According to DFT-r2SCAN, Sc₃WMn₈ (No. 1) has a bulk modulus of 74 GPa.
According to DFT-r2SCAN, YPt₂Al (No. 62) has a states at Fermi level with spin-orbit coupling of 0.50 per eV per atom and a cohesive energy with spin-orbit coupling of 5.71 eV/atom.